{"formula": "Ba4Au3In", "sg": "Pmm2, #25", "xc": "r2SCAN", "bulk modulus [GPa]": 29}
{"formula": "LaCo2Ga2B", "sg": "P4/mmm, #123", "xc": "r2SCAN", "reflectance (450 nm) [%]": 43, "reflectance (550 nm) [%]": 46, "reflectance (633 nm) [%]": 47, "reflectance (650 nm) [%]": 47}
{"formula": "SrLa2Ag2Al7", "sg": "R-3m, #166", "xc": "r2SCAN", "resistivity times mean free path along worst axis [×10⁻¹⁶ Ω m²]": 26.9}
{"formula": "Sc6SeS3", "sg": "P21/m", "xc": "HSE06", "computed band gap [eV]": 0.0}
{"formula": "Ag5Te3", "sg": "I4/mcm", "xc": "r²SCAN+rVV10", "electrons per atom (filled shells, Ag 4d)": 9.8, "band centre from the Fermi level (filled shells, Ag 4d) [eV]": -4.51, "electrons per atom (filled shells, Te 5s)": 1.9, "band centre from the Fermi level (filled shells, Te 5s) [eV]": -11.41, "electrons per atom (filled shells, Te 5p)": 4.6, "band centre from the Fermi level (filled shells, Te 5p) [eV]": -2.89}
{"formula": "Ba2Au6AlSi", "sg": "Immm, #71", "xc": "r2SCAN", "states at the Fermi level [per eV per atom]": 0.30}
{"formula": "Ca2Ag3Al5", "sg": "P-4m2, #115", "xc": "r2SCAN", "states at the Fermi level per eV per atom of its element (Ca 3d)": 0.40, "states at the Fermi level per eV per atom of its element (Ag 4d)": 0.053, "states at the Fermi level per eV per atom of its element (Al 3p)": 0.39}
{"formula": "NiMoO4·H2O", "sg": "C2/c, #15", "xc": "r²SCAN+U", "mean spins with what they induce (Ni) [μB]": 2}
{"formula": "Sr4PtCu3", "sg": "Pmm2, #25", "xc": "r2SCAN", "interband ε2 (3 eV)": 5.8, "interband ε2 (5 eV)": 2.9}
{"formula": "Sr2Mg6Sn3", "sg": "P-62m, #189", "xc": "r2SCAN", "volume [Å³/atom]": 28}
{"formula": "C2H14Cl2CuN10O14", "sg": "P-1, #2", "xc": "r²SCAN+rVV10", "energy of formation [eV/atom]": -0.3}
{"formula": "TiFeIn5", "sg": "P4/mmm, #123", "xc": "r2SCAN", "electrons per atom (filled shells, Ti 3d)": 3.0, "band centre from the Fermi level (filled shells, Ti 3d) [eV]": -1.57, "electrons per atom (filled shells, Fe 3d)": 6.9, "band centre from the Fermi level (filled shells, Fe 3d) [eV]": -2.55, "electrons per atom (filled shells, In 5s)": 1.1, "band centre from the Fermi level (filled shells, In 5s) [eV]": -6.18}
{"formula": "Gd3LuV4O16", "sg": "C222, #21", "xc": "r2SCAN", "energy above hull [meV/atom]": 3, "cohesive energy [eV/atom]": 6.60, "density [g/cm³]": 5.67}
{"formula": "CaMgAu6", "sg": "Pmm2, #25", "xc": "r2SCAN", "elastic constant (C11) [GPa]": 153, "elastic constant (C12) [GPa]": 93.3, "elastic constant (C13) [GPa]": 84.5, "elastic constant (C22) [GPa]": 117, "elastic constant (C23) [GPa]": 85.4, "elastic constant (C33) [GPa]": 140}
{"formula": "Zn7GaAl4", "sg": "P-3m1, #164", "xc": "r2SCAN", "mean Bader charge (Zn) [e]": -0.28, "mean Bader charge (Ga) [e]": -0.07, "mean Bader charge (Al) [e]": 0.50}
{"formula": "La2Ru3IrGe4", "sg": "P-4m2, #115", "xc": "r2SCAN", "interband ε2 (3 eV)": 12, "interband ε2 (5 eV)": 10}
{"formula": "Pt3AuB", "sg": "C2/m, #12", "xc": "r2SCAN", "interband ε2 (0.5 eV)": 79, "interband ε2 (0.75 eV)": 50, "interband ε2 (1 eV)": 41, "interband ε2 (1.25 eV)": 26, "interband ε2 (1.5 eV)": 20, "interband ε2 (2 eV)": 15}
{"formula": "Sr3AlSb3", "sg": "Cmce, #64", "xc": "r²SCAN+rVV10", "bulk over shear modulus": 1.82, "longitudinal sound speed [km/s]": 3.83, "transverse sound speed [km/s]": 2.16, "mean sound speed [km/s]": 2.40, "Debye temperature [K]": 220, "minimum lattice thermal conductivity [W/(m K)]": 0.43}
{"formula": "Rb2ThMo3O12", "sg": "C2/c, #15", "xc": "r2SCAN", "energy of formation [eV/atom]": -2.6}
{"formula": "Sn3Te3Se", "sg": "P21/m, #11", "xc": "r²SCAN+rVV10", "elastic constant (C46) [GPa]": 0.1}
{"formula": "KLiSnF6", "sg": "P-31c, #163", "xc": "r2SCAN", "mean Bader charge (K) [e]": 0.92, "mean Bader charge (Li) [e]": 0.92, "mean Bader charge (Sn) [e]": 2.82, "mean Bader charge (F) [e]": -0.78}
{"formula": "K2CaMgBr6", "sg": "P21/c, #14", "xc": "r²SCAN+rVV10 shifted to the HSE06 gap", "onset of direct absorption at 1 per μm [eV]": 5.71, "computed onset above band gap [eV]": 0.02, "onset of direct absorption at 10 per μm [eV]": 6.20, "direct absorption at 589 nm [per μm]": 0.00, "efficiency of an ideal solar cell 0.5 μm thick by direct absorption [%]": 0.0}
{"formula": "Ba6AsP2Cl3", "sg": "C2/m, #12", "xc": "r²SCAN+rVV10", "energy of formation [eV/atom]": -2.0}
{"formula": "PbYCuSe3", "sg": "Cmcm", "xc": "r2SCAN", "hole mass (along a) [m_e]": 0.56, "hole mass (along b) [m_e]": 1.9, "hole mass (along c) [m_e]": 1.9}